Calculated properties

monoclinic As2Ge3P in C2/m; r2SCAN+rVV10; shortest Ge–P distance: 2.37 Å; shortest Ge–As distance: 2.44 Å